Computed values

[PBEsol] ordered Mg₀.₆Zn₀.₂Hg₀.₂S₀.₂Te₀.₈ [Cm] (remark: doubtful: the gap is so narrow that the bands may be inverted): average electron effective mass = 0.11 m₀